Calculated properties

## trigonal HfSn₂PtS₈ [P3m1, #156]
r²SCAN+rVV10 results
a-axis length: 3.621 Å
lattice parameter c: 23.25 Å